{"formula": "rhombohedral BiInSe2", "sg": "R-3m, no. 166", "xc": "DFT-r2SCAN", "rigidity modulus [GPa]": 22, "Young's modulus [GPa]": 56}
{"formula": "cubic Mn4Fe", "sg": "P213, no. 198", "xc": "DFT-r2SCAN", "rigidity modulus [GPa]": 76, "Young's modulus [GPa]": 176}
{"formula": "Pt2HgIn3", "sg": "Pn-3m", "xc": "r2SCAN+rVV10", "rigidity modulus [GPa]": 24, "Young's modulus [GPa]": 68}
{"formula": "triclinic MoNO2F5", "sg": "P1, no. 1", "xc": "r2SCAN+rVV10", "rigidity modulus [GPa]": 9, "Young's modulus [GPa]": 22}
{"formula": "cubic ZnV4Se8", "sg": "F-43m, no. 216", "xc": "DFT-r2SCAN", "rigidity modulus [GPa]": 39, "Young's modulus [GPa]": 96}
{"formula": "low-temperature phase manganese bismuthide", "sg": "P63/mmc, no. 194", "xc": "DFT-r2SCAN", "rigidity modulus [GPa]": 26, "Young's modulus [GPa]": 66}
{"formula": "KCdInSe3", "sg": "Cc", "xc": "r2SCAN+rVV10", "rigidity modulus [GPa]": 11, "Young's modulus [GPa]": 30}
{"formula": "Ta4Be2C5", "sg": "P-3m1", "xc": "DFT-r2SCAN", "rigidity modulus [GPa]": 232, "Young's modulus [GPa]": 556}
{"formula": "cubic ordered Sr0.5Ca0.5NiH3", "sg": "Fm-3m, no. 225", "xc": "DFT-r2SCAN", "rigidity modulus [GPa]": 56, "Young's modulus [GPa]": 139}
{"formula": "orthorhombic BaSrCeO4", "sg": "Pmc21, no. 26", "xc": "DFT-r2SCAN", "rigidity modulus [GPa]": 43, "Young's modulus [GPa]": 112}
{"formula": "CuGeO3", "sg": "P21/c", "xc": "r2SCAN+U", "rigidity modulus [GPa]": 74, "Young's modulus [GPa]": 194}
{"formula": "tetragonal YCoC", "sg": "P4/mmm, no. 123", "xc": "DFT-r2SCAN", "rigidity modulus [GPa]": 75, "Young's modulus [GPa]": 189}
{"formula": "hexagonal GaSiAsSe", "sg": "P-6m2, no. 187", "xc": "r2SCAN+D4", "rigidity modulus [GPa]": 22, "Young's modulus [GPa]": 54}
{"formula": "monoclinic V3(O2)F13", "sg": "C2, no. 5", "xc": "r2SCAN+U+rVV10", "rigidity modulus [GPa]": 6.3, "Young's modulus [GPa]": 15.6}
{"formula": "hexagonal Ta5NiGa3", "sg": "P63/mcm, no. 193", "xc": "DFT-r2SCAN", "rigidity modulus [GPa]": 113, "Young's modulus [GPa]": 285}
{"formula": "W3O6(P2O7)", "sg": "Amm2", "xc": "r2SCAN+rVV10", "rigidity modulus [GPa]": 70, "Young's modulus [GPa]": 164}
{"formula": "rhombohedral In6TeO12", "sg": "R-3, no. 148", "xc": "DFT-r2SCAN", "rigidity modulus [GPa]": 66, "Young's modulus [GPa]": 175}
{"formula": "tolbachite (cupric chloride)", "sg": "C2/m, no. 12", "xc": "DFT-r2SCAN", "rigidity modulus [GPa]": 9, "Young's modulus [GPa]": 21}
{"formula": "trigonal RaCu2SnTe4", "sg": "P3121, no. 152", "xc": "r2SCAN+rVV10", "rigidity modulus [GPa]": 19, "Young's modulus [GPa]": 48}
{"formula": "orthorhombic LaBe2B2O6F", "sg": "Pmn21, no. 31", "xc": "r2SCAN+rVV10", "rigidity modulus [GPa]": 109, "Young's modulus [GPa]": 269}
{"formula": "hexagonal NaNbO2", "sg": "P-6m2, no. 187", "xc": "DFT-r2SCAN", "rigidity modulus [GPa]": 103, "Young's modulus [GPa]": 254}
{"formula": "Si3As4O12", "sg": "I-43d", "xc": "r2SCAN+rVV10", "rigidity modulus [GPa]": 38.5, "Young's modulus [GPa]": 83.4}
{"formula": "rhombohedral Ca2Mg3In", "sg": "R-3m, no. 166", "xc": "DFT-r2SCAN", "rigidity modulus [GPa]": 25, "Young's modulus [GPa]": 60}
{"formula": "trigonal Sc3As2Te", "sg": "P-3m1, no. 164", "xc": "r2SCAN+rVV10", "rigidity modulus [GPa]": 58, "Young's modulus [GPa]": 141}
{"formula": "orthorhombic Rb2SnCl2F2", "sg": "Pnma, no. 62", "xc": "r2SCAN+rVV10", "rigidity modulus [GPa]": 8, "Young's modulus [GPa]": 22}
{"formula": "trigonal Hf3TeS5", "sg": "P31m, no. 157", "xc": "r2SCAN+rVV10", "rigidity modulus [GPa]": 23, "Young's modulus [GPa]": 56}
{"formula": "orthorhombic FeIr2", "sg": "Immm, no. 71", "xc": "DFT-r2SCAN", "rigidity modulus [GPa]": 140, "Young's modulus [GPa]": 359}
{"formula": "rhombohedral GaCrF6", "sg": "R32, no. 155", "xc": "r2SCAN+U", "rigidity modulus [GPa]": 48, "Young's modulus [GPa]": 106}
{"formula": "TiTc2Ga", "sg": "Fm-3m", "xc": "DFT-PBEsol", "rigidity modulus [GPa]": 68, "Young's modulus [GPa]": 186}
{"formula": "trigonal BiSb2Te3", "sg": "P-3m1, no. 164", "xc": "r2SCAN+rVV10", "rigidity modulus [GPa]": 21, "Young's modulus [GPa]": 52}
{"formula": "Co2Pt", "sg": "Cmcm", "xc": "DFT-r2SCAN", "rigidity modulus [GPa]": 87, "Young's modulus [GPa]": 232}
{"formula": "tetragonal Ag2MgF8", "sg": "P4/mcc, no. 124", "xc": "DFT-r2SCAN", "rigidity modulus [GPa]": 27, "Young's modulus [GPa]": 67}